Simulation summary

crystal & system & functional & remark & result \\
\hline
Si(CH3)(CHCH2)(a) → SiCHCH2(a) + CH3(a), θ-CuAl2(001), Al termination & - & harmonic transition-state theory on rev-vdW-DF2 & this method missed its lab check on barriers & log10 of the forward rate constant in s⁻¹ (200 °C) 0.5; log10 of the forward rate constant in s⁻¹ (300 °C) 2.6; log10 of the forward rate constant in s⁻¹ (400 °C) 4.1; log10 of the backward rate constant in s⁻¹ (300 °C, per site at unit coverages) 5.9 \\
the reaction Ru(C6H6)(chd)* → Ru(C6H6)* + chd* on Ru(0001) precovered with 7.5 O per nm² & 1.59 nm² cell, chd: 1,3-cyclohexadiene & harmonic transition-state theory on optB88-vdW//rev-vdW-DF2 & the same calculation in rev-vdW-DF2 missed its lab check on clean surfaces' barriers; may be too fast, as any rise to the separated fragments isn't counted & log10 of the forward rate constant in s⁻¹ (200 °C) -22.4; log10 of the forward rate constant in s⁻¹ (300 °C) -16.2; log10 of the forward rate constant in s⁻¹ (400 °C) -11.9; log10 of the reaction probability per collision from the gas (300 °C, if the layer doesn't block it) -22.2 \\
SiHF2* → SiHF* + F* on the Si-terminated NbSi2(10-12) surface & - & harmonic transition-state theory on RPBE//rev-vdW-DF2 & - & log10 of the forward rate constant in s⁻¹ (200 °C) 7.8; log10 of the forward rate constant in s⁻¹ (300 °C) 8.6; log10 of the forward rate constant in s⁻¹ (400 °C) 9.1 \\
reaction Ti(N(CH3)2)2(NH3)* → Ti(N(CH3)2)2* + NH3* on N/Ti-terminated TiN(100) & - & harmonic transition-state theory on r2SCAN+rVV10//rev-vdW-DF2 & the same calculation in rev-vdW-DF2 missed its lab check on barriers & log10 of the forward rate constant in s⁻¹ (200 °C) 7.3; log10 of the forward rate constant in s⁻¹ (300 °C) 8.3; log10 of the forward rate constant in s⁻¹ (400 °C) 8.9; log10 of the backward rate constant in s⁻¹ (300 °C, per site at unit coverages) 7.6 \\
dissociation of adsorbed CH3CH2CH2 into adsorbed CH3CH2CH and H on Mo(110) & - & harmonic transition-state theory on optB88-vdW//rev-vdW-DF2 & the same calculation in rev-vdW-DF2 missed its lab check on barriers & log10 of the forward rate constant in s⁻¹ (200 °C) 7.9; log10 of the forward rate constant in s⁻¹ (300 °C) 8.8; log10 of the forward rate constant in s⁻¹ (400 °C) 9.5; log10 of the backward rate constant in s⁻¹ (300 °C, per site at unit coverages) 4.7 \\
fluorine transfer from adsorbed Ta(NH2)F5 to the N-terminated ε-TaN(10-11) surface to form adsorbed Ta(NH2)F4 & - & harmonic transition-state theory on optB88-vdW//rev-vdW-DF2 & the same calculation in rev-vdW-DF2 missed its lab check on barriers; a bond is so stretched that an adsorbate may be little more than its pieces; the path may not begin at the reactant's pose; the saddle is mainly another motion than the bond's breaking & log10 of the forward rate constant in s⁻¹ (200 °C) 11.9; log10 of the forward rate constant in s⁻¹ (300 °C) 12.1; log10 of the forward rate constant in s⁻¹ (400 °C) 12.3 \\
reaction cyclo[CH(SiH)CHCHCHCH]* → cyclo[CH(Si)CHCHCHCH]* + H* on Si-terminated C49-TiSi2(021) (axes a < c < b) & - & harmonic transition-state theory on r2SCAN+rVV10//rev-vdW-DF2 & the same calculation in rev-vdW-DF2 missed its lab check on barriers & log10 of the forward rate constant in s⁻¹ (200 °C) 6.3; log10 of the forward rate constant in s⁻¹ (300 °C) 7.9; log10 of the forward rate constant in s⁻¹ (400 °C) 9.0; log10 of the backward rate constant in s⁻¹ (300 °C, per site at unit coverages) 5.9 \\
Rh(CH2CHCHCH)_ads → Rh_ads + CH2CHCHCH_ads on rhodium (111) & - & harmonic transition-state theory on r2SCAN+rVV10//rev-vdW-DF2 & the same calculation in rev-vdW-DF2 missed its lab check on barriers; the slab's lower magnetic state isn't used & log10 of the forward rate constant in s⁻¹ (200 °C) 7.5; log10 of the forward rate constant in s⁻¹ (300 °C) 8.5; log10 of the forward rate constant in s⁻¹ (400 °C) 9.2; log10 of the backward rate constant in s⁻¹ (300 °C, per site at unit coverages) 10.9 \\
Al(CH3)2Cl(ads) → Al(CH3)2(ads) + Cl(ads) on Al3Sc(111) with mixed Al/Sc termination & - & harmonic transition-state theory on RPBE//rev-vdW-DF2 & no saddle, as the path falls straight to the products & log10 of the forward rate constant in s⁻¹ (200 °C) 9.8; log10 of the forward rate constant in s⁻¹ (300 °C) 10.2; log10 of the forward rate constant in s⁻¹ (400 °C) 10.5; log10 of the backward rate constant in s⁻¹ (300 °C, per site at unit coverages) 9.6; log10 of the reaction probability per collision from the gas (300 °C) -2.5 \\
reaction of surface-bound MoO(NH)(OH) with one hydrogen adatom that leaves MoO(NH) and H2O adsorbed on the Mo/N-terminated (001) face of beta-phase Mo2N & - & harmonic transition-state theory on RPBE//rev-vdW-DF2 & - & log10 of the forward rate constant in s⁻¹ (200 °C, per site at unit coverages) -0.1; log10 of the forward rate constant in s⁻¹ (300 °C, per site at unit coverages) 2.3; log10 of the forward rate constant in s⁻¹ (400 °C, per site at unit coverages) 4.0; log10 of the backward rate constant in s⁻¹ (300 °C, per site at unit coverages) 6.8 \\
cleavage of adsorbed BHOC(CF3)(CHC(CF3)(O)) into surface-bound hexafluoroacetylacetonate and BH on the (211) face of iridium & hfac: hexafluoroacetylacetonate & harmonic transition-state theory on optB88-vdW//rev-vdW-DF2 & the same calculation in rev-vdW-DF2 missed its lab check on barriers & log10 of the forward rate constant in s⁻¹ (200 °C) 3.0; log10 of the forward rate constant in s⁻¹ (300 °C) 4.8; log10 of the forward rate constant in s⁻¹ (400 °C) 6.1; log10 of the backward rate constant in s⁻¹ (300 °C, per site at unit coverages) 2.3 \\
AlH3I* → AlH2I* + H* on the Al-terminated Al3Ti(110) surface & - & harmonic transition-state theory on r2SCAN+rVV10//rev-vdW-DF2 & the same calculation in rev-vdW-DF2 missed its lab check on barriers & log10 of the forward rate constant in s⁻¹ (200 °C) 12.3; log10 of the forward rate constant in s⁻¹ (300 °C) 12.6; log10 of the forward rate constant in s⁻¹ (400 °C) 12.7; log10 of the backward rate constant in s⁻¹ (300 °C, per site at unit coverages) 11.8 \\
reaction Ir(CH3C(O)CHC(CH2)O)(CO)2* → Ir(CO)2* + CH3C(O)CHC(CH2)O* on Si-terminated IrSi(011) (axes b < a < c) & - & harmonic transition-state theory on r2SCAN+rVV10//rev-vdW-DF2 & the same calculation in rev-vdW-DF2 missed its lab check on barriers; a bond is so stretched that an adsorbate may be little more than its pieces & log10 of the forward rate constant in s⁻¹ (200 °C) 6.1; log10 of the forward rate constant in s⁻¹ (300 °C) 7.2; log10 of the forward rate constant in s⁻¹ (400 °C) 8.0 \\
dissociation of adsorbed Al(C2H5)F2 into adsorbed AlF2 and C2H5 on the Al-terminated RuAl(100) surface & - & harmonic transition-state theory on optB88-vdW//rev-vdW-DF2 & the same calculation in rev-vdW-DF2 missed its lab check on barriers & log10 of the forward rate constant in s⁻¹ (200 °C) -0.8; log10 of the forward rate constant in s⁻¹ (300 °C) 1.7; log10 of the forward rate constant in s⁻¹ (400 °C) 3.4; log10 of the backward rate constant in s⁻¹ (300 °C, per site at unit coverages) 7.0; log10 of the reaction probability per collision from the gas (300 °C) 0.0 \\
AlH(CH3)Br* → Al(CH3)Br* + H* on the Al-terminated Al3Ta(110) surface & - & harmonic transition-state theory on rev-vdW-DF2 & this method missed its lab check on barriers & log10 of the forward rate constant in s⁻¹ (200 °C) 7.0; log10 of the forward rate constant in s⁻¹ (300 °C) 8.2; log10 of the forward rate constant in s⁻¹ (400 °C) 9.1; log10 of the reaction probability per collision from the gas (300 °C) 0.0 \\
bromine transfer from adsorbed SiBr2I2 to the Si-terminated TiSi(210) surface (b < c < a setting) to form adsorbed SiBrI2 & - & harmonic transition-state theory on RPBE//rev-vdW-DF2 & an adsorbate has partly split; an earlier saddle may be higher; it probably has a faster way to split; the saddle is mainly another motion than the bond's breaking & log10 of the forward rate constant in s⁻¹ (200 °C) 11.7; log10 of the forward rate constant in s⁻¹ (300 °C) 11.8; log10 of the forward rate constant in s⁻¹ (400 °C) 11.9 \\